Formula & Space group & System & Theory & Remark & Result \\
\hline
gaseous GaOI & - & name: iodooxogallium & binary-encounter-Bethe (BEB) theory on G0W0 levels//ωB97X-D3(BJ) & not checked against measurements & total cross section for ionization by electron impact at 100 eV 9.25 Å²; total cross section for ionization by electron impact at 200 eV 7.45 Å²; total cross section for ionization by electron impact at 500 eV 4.58 Å²; total cross section for ionization by electron impact at 1000 eV 2.87 Å² \\
β-Si$_3$N$_4$(0001) functionalized with 6.0 NH$_2$ and 6.0 NH per square nanometer & - & reaction N-AlMeCl* + N2H4 → N-AlCl(NHNH2)* + CH4 (co-reactant's ligand exchange; following N-H* + AlMe2Cl → N-AlMeCl* + CH4; the grafted Al is bonded to one N and two NH2 of the surface), 1.50 nm² cell & r2SCAN+rVV10 & this method missed its lab check on barriers & transition-state energy above the adsorbed reactants 1.35 eV; transition-state energy relative to the separated reactants 0.76 eV; reverse activation energy relative to the adsorbed products 1.67 eV \\
CoSi$_2$ & Fm$\bar{3}$m & one extra Pt atom, having taken the site of one Co, which it pushed off & r²SCAN & probably only metastable against splitting into two defects & off-site displacement of Pt relative to the nearest Co site of the defect-free lattice 0.03 Å \\
ordered Ga$_{0.875}$Al$_{0.125}$As & F$\bar{4}$3m & Au$_{\mathrm{i}}$ center, an ordered alloy & r²SCAN & - & gold Bader net charge at a total defect charge of +1 -0.47 e; gold Bader net charge at a total defect charge of -1 -0.36 e \\
alpha-Al$_2$O$_3$ & - & N$_{\mathrm{i}}$ center, net spin 1 μB at charge +2 and 2 μB at charge +1 & HSE & the same atoms are lower as another defect & ΔQ (+2/+1) 3.73 amu^½ Å; maximum atomic displacement between charge states +2 and +1 0.61 Å \\
initially bare cubic TaN(100), then modified (N replaced by 3 Cl: 5.2 per nm²) & - & recoil ejection of Cl from the surface, kick along the outward normal to the Cl atom, which has 4 Cl-Ta bonds to the surface and is outermost, 0.77 nm² cell at 0 K & r2SCAN molecular dynamics & not checked against measurements; the fragment may still share charge with the slab where its flight was stopped & E$_{th}$ for recoil ejection 4.90 eV; recoil-threshold to frozen-atom-removal energy ratio 1.03 \\
aqueous [Pb(C5H7O2)(OH)] & - & distorted trigonal pyramidal, singlet, ligand bound by 2 carbonyl O; ligand, in any protonation state: acetylacetonate & ωB97M-V/SMD//B3LYP-D4 with no outer waters & - & HOMO energy -8.759 eV; energy of the lowest unoccupied molecular orbital (which may be diffuse) 0.717 eV; Gibbs energy of solvation in a continuum solvent -87.6 kJ mol⁻¹; magnitude of the dipole moment 4.80 D \\
second transition state for Si–O bond cleavage by aqueous F⁻ in the SiO$_2$ cluster model Si(OSiH$_3$)F$_2$-OSiH$_3$ & - & 1 further explicit water, etchant at 1 mol/L, associative path; at this point: Si-O forms & ωB97M-V/SMD//B3LYP-D4 & - & bond order (Wiberg) of the Si–O linkage to the departing fragment 0.63; partial charge on the central Si from IAO population analysis 1.97 e; leaving-oxygen IAO charge -1.03 e; Si-O Wiberg bond order (forming bond) 0.07 \\
Si & - & Pt$_{\mathrm{Si}}$–C$_{\mathrm{Si}}$ pair, net spin 0 μB at charge 0 and 1 μB at charge -1 & HISS & this method missed its lab check & acceptor ionization energy (0/-) 1.12 eV; E$_c$ − ε(0/-) 0.31 eV \\
amorphous In-Ga-Zn-O (In:Ga:Zn = 1:4:1) & - & Ga atom (bonded to 5 O; 3.66 Å from the defect) at an O vacancy holding two H (charge 0; as two H on metals; the missing O was bonded to 3 Ga; nearest metals Ga at 2.1 Å, Ga at 2.3 Å, Ga at 2.9 Å, Zn at 3.0 Å and Ga at 3.2 Å) & LAK on r2SCAN geometries & such values missed their lab check; a learned potential made the glass; includes a lasting rearrangement of the glass & gallium-71 quadrupolar coupling C_Q -11.7 MHz \\
α-cristobalite SiO$_2$(101) surface with 4.9 single silanol groups per nm² & - & band of the O-H stretch of weakly hydrogen-bonded OH bonded to Si (2 modes per cell) at the reacting site before the step O-Ru(C5H5)* + HCOOH → O-Ru(O2CH)* + CpH (earlier: RuCp2 binds at O-H and loses Cp as CpH), 1.6 nm² cell & GGA-PBEsol & such values missed their lab check in r2SCAN+rVV10 & mean harmonic wavenumber weighted by IR intensity 3482 cm⁻¹ \\
gas-phase dissociation BCl2(OSiMe3) → BCl2 + OSiMe3 & - & - & CCSD(T)//ωB97X-D3(BJ) & not checked against measurements & energy required to break the bond at T = 0 K 6.56 eV \\
m-HfO$_2$ & - & Li$_{\mathrm{i}}$–In$_{\mathrm{Hf}}$ pair, charge -1, spin 1/2, about C1 symmetry, nucleus: Hf with 7 O at 2.04 to 2.24 Å, 3.31 Å from the atom with the most spin & HSE & this charge is never the stable one & local spin population from Voronoi analysis 0.032 electrons; atomic s spin population ρ$_s$ (PAW sphere) 0.001 electrons; integrated d spin density inside the atomic PAW sphere 0.031 electrons \\
WN & Pm-3m & La on W's site, rich limits set by the pure elements or spontaneous vacancies, ignoring other compounds & RPBE on r2SCAN geometries & not checked against measurements & La impurity formation energy in the W-rich limit, referenced to bulk La 3.85 eV; La impurity formation energy in the N-rich limit, referenced to bulk La 3.38 eV \\
ordered GeSe$_{0.75}$S$_{0.25}$ & P$\bar{1}$ & Ti$_{\mathrm{i}}$ center, an ordered alloy & HSE & a lower state may be missing; a charge may not be stable; this method missed its lab check on levels & zero-phonon line for hole capture in charge state +1 0.93 eV \\
Al & Fm$\bar{3}$m & Sb randomly substituted for Al, 12.0 per 100 lattice sites & r2SCAN on PBEsol geometries & a cell changed shape, which a film might not allow & approx. Al share of PDOS(E$_F$) 77 %; approx. Sb share of PDOS(E$_F$) 23 % \\